First-principles data

BiScO4 (Cmmm) by r2SCAN meta-GGA → avg. Bader vol. (Bi) 12.6 Å3, avg. Bader vol. (Sc) 8.5 Å3, avg. Bader vol. (O) 14.0 Å3